Calculated properties

1. the aqueous cleavage of the Si-N bond of Si(OSiH3)2(NH2)-NHSiH3 (a cluster model of silicon oxynitride) by H2F3⁻, 3 further explicit waters, etchant at 1 mol/L, an alternative to the lowest path found, associative path: r2SCAN-D4/SMD//B3LYP-D4 (remark: this method missed its lab check; ωB97M-V's Si-N barriers are far below those from measured etch rates) activation free energy at 25 °C (largest rise from the reactants or any earlier minimum) 48.8 kJ mol⁻¹
2. amorphous phase of In-Ga-Zn-O with 2:3:1 cation stoichiometry, O atom (of those within 4 Å) whose 1s level changes most at interstitial H (charge -1): HSE06 on r2SCAN geometries (remark: such values missed their lab check; a learned potential made the glass; some sites aren't minima in HSE06; some sites include a lasting rearrangement of the glass; most sites probably have a lower form) ¹⁷O NMR quadrupolar coupling magnitude abs(C_Q), averaged over 32 sites 4.59 MHz, ¹⁷O NMR quadrupolar coupling magnitude abs(C_Q), lowest of 32 sites 1.54 MHz, 32-site maximum of the magnitude of C_Q = eQV_zz/h for O-17 7.47 MHz, site-to-site variation in the absolute ¹⁷O quadrupole coupling constant C_Q (1σ, 32 sites) 1.30 MHz, mean abs(C_Q) of ¹⁷O bonded to 2 In and 1 Ga (4 sites) 4.40 MHz, mean abs(C_Q) of ¹⁷O bonded to 3 In and 1 Ga (3 sites) 3.12 MHz
3. Si(111) with adsorbed H covering the rest of the surface, band of the symmetric Si-Cl stretch of Cl bonded to Si (mixed with the Si-Si stretch of SiH bonded to two Cl and Si; one mode per cell) at the reacting site after the step SiHCl3(g) → SiHCl2* + Cl* (at two neighbouring top atoms (bare Si and bare Si)), in-plane cell area of 1.2 nm²: r2SCAN+rVV10 (remark: not checked against measurements; the product may have lower forms) absolute IR intensity A per cell (E-field perpendicular to the surface) 29 km/mol
4. bond scission in Ir(CH$_{2}$CHCH$_{2}$)(CO)$_{3}$* to give Ir(CO)$_{3}$* and CH$_{2}$CHCH$_{2}$* on Ir(111) with a pre-existing CO adlayer of density 5.6 nm⁻², in-plane cell area 1.61 nm²: harmonic transition-state theory on r2SCAN+rVV10//rev-vdW-DF2 (remark: the same calculation in rev-vdW-DF2 missed its lab check on clean surfaces' barriers; the barrier may be far too high, as the path may not begin at the reactant's lowest pose; may be too fast, as any rise to the separated fragments isn't counted) log10 of the unblocked reaction probability per gas-surface encounter at 300 °C (no blocking by the layer) 0.0
5. zeta-Nb$_{2}$O$_{5}$, Ag$_{i}$ defect: DFT-r2SCAN (remark: this charge state isn't settled) Bader charge on Ag for defect charge state q = +3 1.24 e
6. amorphous phase of In-Ga-Zn-O with 3:1:2 cation stoichiometry, In atom (bonded to 6 O; 3.89 Å from the defect) at an O vacancy holding one H (charge +1; as H on metal; the missing O was bonded to 1 In and 2 Zn; nearest metals Zn at 1.9 Å, Zn at 2.0 Å, In at 2.1 Å, In at 3.3 Å and Ga at 3.4 Å): HSE06 on r2SCAN geometries (remark: such values missed their lab check, which had only other elements; a learned potential made the glass) ¹¹⁵In nuclear quadrupole coupling constant (C_Q) -112 MHz
7. baddeleyite-type HfO$_{2}$, (Sn$_{Hf}$–N$_{O}$) defect complex, charge-state-specific ground-state geometry: DFT-r2SCAN (remark: not checked against measurements) lowest principal value of the defect elastic dipole, q = +1, Fermi energy at the valence-band maximum (expansion positive) -1.7 eV, P$_{2}$ (principal elastic dipole components ordered P$_{1}$ ≤ P$_{2}$ ≤ P$_{3}$, positive = expansive), q = +1, E$_{F}$ = E$_{VBM}$ 1.3 eV, largest elastic dipole eigenvalue at charge +1, Fermi energy at the valence-band maximum (positive if the lattice expands) 13.6 eV
8. wurtzite GaN (space group P63mc), S on N's site next to a vacancy of Ga, charge +1, spin 3/2, about C3v symmetry, nucleus: Ga with 4 N at 1.94 to 1.98 Å, 4.95 Å from the atom with the most spin: DFT-HSE06 (remark: the ground state is unsure; the isotropic part lacks core polarization) gallium-69 hyperfine parameter along the principal axis of weakest coupling -1.95 MHz, middle principal value of A(⁶⁹Ga) by magnitude -2.52 MHz, largest-magnitude principal value of the ⁶⁹Ga hyperfine tensor -2.52 MHz
9. tetragonal HfSiO$_{4}$ (space group I4$_{1}$/amd, no. 141), bromine interstitial migration, path: the lowest for long-range travel along one line, charge +1: DFT-HSE06 (remark: a rival form or path lies close; not checked against measurements) lowest principal value of the elastic dipole difference, saddle point minus orientation-averaged ground state (positive = expansive) -7.1 eV, middle principal value of the elastic dipole difference between the transition state and the orientational average of the ground state, positive for expansion 0.0 eV, highest principal value of the activation elastic dipole tensor (saddle point minus orientation-averaged ground state, positive for expansion) 20.5 eV
10. initially bare Mo(110), then modified (added H: 1.2 per nm²), recoil ejection of Mo from the surface, kick along the outward normal to the Mo atom, which has 10 Mo-Mo and 1 Mo-H bonds to the surface and lies 1.11 Å below the highest atom, 0.84 nm² cell at 0 K: r2SCAN+rVV10 on r2SCAN geometries (remark: the same calculation in r2SCAN missed its lab check on differences between elements' cohesive energies) neutral Mo removal energy at frozen geometry 7.77 eV
11. second intermediate in the aqueous cleavage of the Si-N bond of Si(NHSiH3)F2-NHSiH3 (a cluster model of silicon nitride) by HF with HCl, 3 further explicit waters, etchant at 1 mol/L, its parts already together, associative path; at this point: adduct: ωB97M-V/SMD//B3LYP-D4 WBI of the Si–N bond to the leaving group 0.83, IAO-derived charge of the silicon center 1.94 e, IAO atomic charge on the departing N atom -1.18 e
12. a Si dangling bond (backed by three O) near the interface of SiO2 on Si(001) (model 2), 2.6 Å into the amorphous SiO2 from interface 1, total charge 0, reaction: Si• + HCl → Si-Cl + H: LC-ωPBE (remark: one path at one site in one model; the dangling bond's spin starts on another atom; not checked against measurements) reaction energy from isolated reactants to isolated products -0.14 eV